DFT results

- W4FeSi2B (I4/mcm): r2SCAN formation energy -0.20 eV/atom
- hexagonal Pt2AuB2 (No. 194), NM calculation: r2SCAN formation energy 0.14 eV/atom
- Cs2KFeF6 double perovskite: r2SCAN+U density 4.26 g/cm³, energy above competing phases -45 meV/atom
- rhombohedral CsMnVO4 (No. 166): r2SCAN+U volume 19.8 Å³/atom
- VCrRh6 (Fm-3m): r2SCAN formation energy -0.28 eV/atom
- monoclinic PbLuAuSe3 (No. 12): rev-vdW-DF2 formation energy -0.89 eV/atom
- hexagonal Zr4SnB2Te (No. 187): r2SCAN formation energy -0.79 eV/atom
- orthorhombic RbInSnI6 (No. 74): r2SCAN+rVV10 volume 51.8 Å³/atom
- cubic Lu2CdO4 (No. 227): HSE06 calculated band gap 3.81 eV
- monoclinic Li2CrVO4 (No. 12), gap: own, wavelength: 589, thickness: 500: r2SCAN+U with independent particles and r2SCAN+U's gap, where absorption reaches 1 per μm (remark: by direct transitions alone, 0.35 eV above the indirect gap) photon energy at which absorption reaches 1 per μm 1.49 eV
- monoclinic KSbO2 (No. 15): r2SCAN formation energy -1.65 eV/atom
- hexagonal ZnMoN2 (No. 187): r2SCAN magnetic moment 0.00 μB/atom